formula & case & functional & remark & net spin moment of the cell [μB] \\
\hline
η-Fe5Si3 & gallium on the iron site (Ga_Fe) (15-fold site), 1 of 20 replaced & hybrid DFT (HSE06) & doubtful & 40.66 \\